First-principles data

formula	symmetry	system	method	remark	result
Co (0001), bare	-	reaction C4H9S* + H2O → BuSH + OH* at a full inhibitor layer of butanethiol (bound by BuSH → C4H9S* + ½ H2; 6.1 per nm²), 1.47 nm² cell, gas at 10 Pa	transition-state theory on optB88-vdW//r²SCAN+rVV10	r2SCAN+rVV10 missed its lab check on layers' densities and losses; a higher saddle may lie on the way	base-10 logarithm of the reactive sticking coefficient, 250 °C -19.4
cluster of 4 Co atoms on the clean Ti termination of TiN(111)	-	lowest flat-lying form	PBEsol	the slab's magnetism may be an artefact	minimum Co–Co distance within the cluster 2.35 angstrom; minimum distance to surface Ti atoms 2.31 angstrom; Bader net charge on the supported cluster (positive = electron-deficient) -2.58 e; Hirshfeld net spin population N↑ − N↓ of the cluster 4.2 μ_B; cluster–support adhesion energy, E_adh (gas-phase cluster fixed in the adsorbed geometry as reference, positive for binding) 12.80 eV
loss of Cl⁺ from gas-phase MnCl(CO)⁺ leaving neutral Mn(CO)	-	-	ωB97M-V//ωB97X-D3(BJ)	not checked against measurements; a ligand is only loosely held, with no true bond	dissociation energy D_0 9.78 eV
4H-SiC	P63mc	B on Si's site next to a vacancy of C, 4H polytype, charge +1, C3v symmetry, local vibrational mode: the only one, mostly of atoms other than the defect's B, 2-fold degenerate, in a phonon gap	RPBE at r²SCAN's lattice	its lab check passed, but had no case like this	wave number within the harmonic approximation 687 cm-1
methylated a-SiO₂ (SiOCH model) with 2.8 Si-CH₃ and 1.4 OH per nm²	-	dichlorodimethylsilane adsorbed, 1.45 nm² cell	transition-state theory on optB88-vdW//r²SCAN+rVV10	not checked against measurements; one patch of a glass that a learned potential made; the slab may have a lower form	Arrhenius E_des for intact molecular desorption at 250 °C 0.66 eV; log10 k_des (k_des in s⁻¹) for desorption of the intact molecule at 150 °C 8.5; log10 k_des (k_des in s⁻¹) for desorption of the intact molecule at 250 °C 10.1; log10 k_des (k_des in s⁻¹) for desorption of the intact molecule at 350 °C 11.1; log10 k_des (k_des in s⁻¹) for desorption of the intact molecule at 450 °C 11.8
the gas-phase ion-pair formation e⁻ + RhCp(CO)(NCMe) → RhCp(NCMe)⁻ + CO⁺ + e⁻	-	NCMe: acetonitrile	ωB97M-V//ωB97X-D3(BJ)	not checked against measurements; spin-contaminated	thermochemical threshold E_th(0 K) 15.87 eV
gaseous Ta(O)H⁻	-	doublet, anion of: hydridooxotantalum	PBE0-D3(BJ)//ωB97X-D3(BJ)	-	change in electronic energy from doublet to quartet 0.24 eV
conversion of [Cu(H₂O)₆]²⁺ to the neutral complex [Cu(C₄H₄O₄)(H₂O)₅] in aqueous solution by uptake of C₄H₄O₄²⁻ and loss of H₂O	-	ligand, in any protonation state: succinate	r²SCAN-D4/SMD//B3LYP-D4 with no outer waters	the same calculation in ωB97M-V/SMD missed its lab check; the method's mean absolute error on like measurements is 8.8 log units	log K for binding at 25 °C 17.7